crystal & space group & method & Ba 5d projected DOS at the Fermi level (states/eV per Ba atom) & Ir 5d projected DOS at the Fermi level (states/eV per Ir atom) & In 5s projected DOS at the Fermi level (states/eV per In atom) & In 5p projected DOS at the Fermi level (states/eV per In atom) \\
\hline
BaIrIn4 & Pmma, #51 & DFT (r2SCAN) & 0.26 & 0.29 & 0.032 & 0.25 \\